monoclinic Na2FeScS4 in P2/m by r2SCAN → density 2.96 g/cm^3, energy above the convex hull of competing phases 55 meV/atom, cohesive energy 4.24 eV atom⁻¹
orthorhombic CeCu2Al5 in Immm by r2SCAN → density 4.85 g/cm^3, energy above the convex hull of competing phases -10 meV/atom, cohesive energy 4.11 eV atom⁻¹, DOS at EF 0.27 per eV per atom
trigonal Cs3Y2Br9 in P-3m1 by r2SCAN+rVV10 → density 4.23 g/cm^3, energy above the convex hull of competing phases 16 meV/atom, cohesive energy 3.90 eV atom⁻¹
monoclinic SrCu2Mn2S4 in P2/m by r2SCAN → density 4.01 g/cm^3, energy above the convex hull of competing phases 60 meV/atom, cohesive energy 4.16 eV atom⁻¹
K2SrSn4 in P21/m by r2SCAN → density 4.00 g/cm^3, cohesive energy 2.82 eV atom⁻¹
rhombohedral MnGeF6 in R-3 by r2SCAN+rVV10 → density 4.14 g/cm^3, energy above the convex hull of competing phases -116 meV/atom, cohesive energy 4.42 eV atom⁻¹
monoclinic MgAl2H8 in P2 by r2SCAN+rVV10 → density 1.42 g/cm^3, energy above the convex hull of competing phases 19 meV/atom, cohesive energy 2.66 eV atom⁻¹; vs observed: MgAl2H8 (P-3m1): density 1.1 g/cm³
Li5Cu3O6(O2)2 in C2/m by PBE → density 3.65 g/cm^3, energy above the convex hull of competing phases 28 meV/atom, cohesive energy 3.80 eV atom⁻¹, DOS at EF 0.20 per eV per atom
tetragonal KMnSb2 in I4/mmm by r2SCAN+rVV10 → density 4.62 g/cm^3, energy above the convex hull of competing phases 58 meV/atom, cohesive energy 2.85 eV atom⁻¹, DOS at EF 0.36 per eV per atom
rhombohedral EuCuO2 in R-3m by r2SCAN → density 6.28 g/cm^3, energy above the convex hull of competing phases -5 meV/atom, cohesive energy 5.11 eV atom⁻¹, DOS at EF 0.29 per eV per atom
trigonal Nd2O3 in P-3m1 by r2SCAN → density 7.23 g/cm^3, energy above the convex hull of competing phases 6 meV/atom; vs observed: density 7.24 g/cm³ (hexagonal, 298 K)
Cs2AgAlF6 in Fm-3m by r2SCAN → density 5.20 g/cm^3, energy above the convex hull of competing phases -25 meV/atom, cohesive energy 4.37 eV atom⁻¹
LaBi(BO3)2 in P21 by PBE → density 5.94 g/cm^3, energy above the convex hull of competing phases 16 meV/atom, cohesive energy 6.25 eV atom⁻¹
hexagonal Ta5B12 in P6/mmm by PBE → density 10.66 g/cm^3, energy above the convex hull of competing phases -48 meV/atom, cohesive energy 7.47 eV atom⁻¹, DOS at EF 0.18 per eV per atom
rhombohedral GdMg6 in R-3m by PBE → density 2.94 g/cm^3, energy above the convex hull of competing phases 36 meV/atom, cohesive energy 1.83 eV atom⁻¹, DOS at EF 0.66 per eV per atom
tetragonal Ta2OsB2 in P4/mnc by PBE → density 15.86 g/cm^3, energy above the convex hull of competing phases 12 meV/atom, cohesive energy 8.08 eV atom⁻¹, DOS at EF 0.41 per eV per atom